initially bare GaN(10-10), after adsorbing 4.1 HCl per nm², 0.99 nm² cell by RPBE//r2SCAN+rVV10 -> shift of the vacuum level from the unmodified surface (against the potential deep in the slab) 1.37 eV
hexagonal Zr (space group P6_3/mmc), point defect N_{i}, NH3/H2 atmosphere at 1 bar per gas, in the absence of compound formation by RPBE on rescaled r2SCAN geometries (remark: the same calculation in r2SCAN missed its lab check on heats of solution; beyond the dilute limit, so only a formal value) -> log10 of the solubility in N atoms per host atom (100 °C) 39.6, log10 of the solubility in N atoms per host atom (400 °C) 22.6, log10 of the solubility in N atoms per host atom (800 °C) 14.8
cubic Cu (space group Fm-3m), pair of substitutional manganese (replacing copper) and interstitial carbon atoms, 108-site supercell, pair separation 1.86 Å, 4 common host neighbors, C coordinated by 5 Cu by r2SCAN meta-GGA (remark: not checked against measurements) -> binding energy (positive if they attract) 0.386 eV
the reaction CCCCC* → CCC* + C2* on Si-terminated TaSi2(10-12) by optB88-vdW//rev-vdW-DF2 (remark: the same calculation in rev-vdW-DF2 missed its lab check; the surface itself rearranges) -> activation barrier from the adsorbed reactant 0.68 eV